DFT results

compound, space group, system, method, remark, result
Mg3Pt12Ge, P4/mmm, "neutral Mg-on-Pt antisite (MgPt) (site 3 of 5), 32-atom cell, from the pure elements", PET-OMAD-S (machine-learned potential), -, formation energy E_f -0.56 eV
Zr2N2AtI, C2/c, -, r2SCAN+D3(BJ), -, atomic volume 24.8 Å3/atom
K6InTe4Cl, P63mc, -, HISS, -, calculated largest gap near EF 3.212 eV; calculated electronic gap between occupied and empty levels 3.212 eV
Ca4PdN2, Cmcm, "Ba atom occupying a Ca lattice site (BaCa) (4-fold site), 1 in 16", PET-OMat-S (machine-learned potential), -, substitution energy 0.81 eV
In2Ga2SSe3, P3m1, -, r2SCAN+D3(BJ), -, lattice parameter a 3.846 angstrom; lattice parameter c 16.46 angstrom
TiAlN, I-4m2, -, LDA, doubtful: it includes the strain energy of another functional's geometry, E_f -1.17 eV/atom
ZnAlSiN3, P1, "B atom occupying an Al lattice site (BAl), 1 in 6", vdW-DF2, doubtful: it includes the strain energy of another functional's geometry, substitution energy 2.45 eV
In4GaAl2As7, R3m, "neutral Ga-on-In antisite (GaIn) (site 4 of 4), 42-atom cell", LDA, -, calculated electronic gap between occupied and empty levels 0.000 eV
Ni9SiSb2, P4/mmm, "neutral Sb-on-Si antisite (SbSi), 48-atom cell, from the pure elements", r2SCAN+rVV10, -, formation energy E_f 1.48 eV
FeSeS, P213, "(001) surface, 13.8 Å film", r2SCAN+rVV10, -, electron affinity (EA) 4.38 eV
Hf2AsP(11-20) surface, R3m, 7.3 Å film, PBEsol, -, specific surface energy 1.94 J/m²
Cd4ZnSe4Te, Cm, "neutral Te interstitial (Te_{i}), 30-atom cell", TPSS, -, calculated largest gap near EF 0.613 eV; calculated electronic gap between occupied and empty levels 0.613 eV
Pb4SeTe2S, Cmmm, -, B1WC, doubtful: it includes the strain energy of another functional's geometry, mixing enthalpy with respect to Cmmm Pb4SeTe3 and Cmmm Pb4SeS3 53.50 meV per atom
double perovskite Ba2CoReO6, -, "neutral Co vacancy (VCo), 40-atom cell", vdW-DF2, not the ground state, total spin magnetic moment of the cell 7 μ_B; highest spin moment of any atom 2.336 μ_B
CuGaSi2O6, R3, "neutral Ga-on-Si antisite (site 2 of 2), 40-atom cell", MS-PBEl, -, total spin magnetic moment of the cell 1 μ_B; highest spin moment of any atom 0.251 μ_B
TiNbMo6, Amm2, "neutral Mo vacancy (VMo) (site 4 of 4), 32-atom cell", HSE06, -, density of states N(E) averaged over approximately EF ± 0.4 eV 0.599 states/eV per atom
Ta3WIr4, Pmmm, "Au atom occupying an Ir lattice site (AuIr) (next to 4 Ir, 6 Ta and 2 W), 1 in 16", r²SCAN, -, lattice parameter a 3.907 angstrom; b lattice parameter 3.989 angstrom; lattice parameter c 8.039 angstrom; average of the 12 shortest interatomic distances from the doping site 2.837 angstrom; volume change per atom 0.390 %
MgCr3Fe2O8, R3m, -, r²SCAN, "doubtful: the run may have ended in a false, metastable or unconverged electronic or spin state", density of states N(E) averaged over approximately EF ± 0.4 eV 0.414 states/eV per atom; electron spin polarization in an energy window around EF -4.07 %; highest spin moment of any atom 3.833 μ_B
SrRh6Sb3As, P-6m2, "Pt atom occupying a Rh lattice site (PtRh) (11-fold site), 1 in 18", LDA, -, density of states N(E) averaged over approximately EF ± 0.4 eV 0.482 states/eV per atom
Mo2Zn(10-10) surface, P-3m1, 7.7 Å film, LDA, -, workfunction 4.26 eV
KIBr2(11-20) surface, R-3m, 7.9 Å film, r²SCAN, -, calculated Eg^dir 2.113 eV
Sc4AgZn(101) surface, P4/mmm, 9.4 Å film, HSE06, -, density of states N(E) averaged over approximately EF ± 0.2 eV 0.931 states/eV per atom
Cd3ZnS4, R3m, "(11-20) surface, 8.1 Å film", HISS, -, calculated Eg^dir 3.250 eV
NbW(010) surface, Amm2, 11.2 Å film, HSE06, doubtful: it includes the strain energy of another functional's geometry, specific surface energy 3.54 J/m²
HgZnCd3STe4, P1, -, GAM, -, mixing enthalpy with respect to I-4 HgZn4STe4 and I-4 HgCd4STe4 1.139 meV per atom
MnNi2Zn(110) surface, Fm-3m, 8.0 Å film, HSE06, -, calculated energy gap 0.00 eV
Ti4Rh2Pt2Cu3AgAl4, I-42m, -, PET-OMat-S (machine-learned potential), -, atomic volume 14.7 Å3/atom
Hf2TiN2O3, Amm2, "neutral O vacancy (VO) (site 1 of 4), 48-atom cell, from the pure elements", HSE06, doubtful: it includes the strain energy of another functional's geometry, formation energy E_f 6.34 eV
Ta6Mo, R-3, "(10-10) surface, 10.5 Å film", HISS, -, calculated energy gap 0.00 eV
SrIn4Ga3, P4/mmm, "neutral H interstitial, 32-atom cell, from the pure elements", PBEsol, -, formation energy E_f 0.68 eV
W2MoVSe8, Pmm2, "neutral Se vacancy (site 4 of 4), 24-atom cell", HSE06, -, electron spin polarization in an energy window around EF 4.75 %; total spin magnetic moment of the cell 1.961 μ_B; highest spin moment of any atom 1.461 μ_B
MgSc2Zn, P4/mmm, "neutral Sc-on-Mg antisite (ScMg), 32-atom cell", r²SCAN, doubtful: the result may have an error that comes from the set-up or the analysis, average outward relaxation of the first-neighbor shell around the defect -0.016 angstrom